r²SCAN+rVV10 gives the reaction [C2H5O]* + MoOCl4 → Cl* + [C2H5O]MoOCl3 at a full inhibitor layer of ethanol (bound by EtOH + OH* → C2H5O* + H2O; 3.4 per nm²) on amorphous SiO2 with 4.1 OH per nm² (1.45 nm² cell) (remark: not checked against measurements; an unconfirmed saddle; one patch of a glass that a learned potential made; the slab has a lower form) a transition-state energy referenced to the reactants at infinite separation of 0.50 eV and an activation energy from the adsorbed state of 1.14 eV.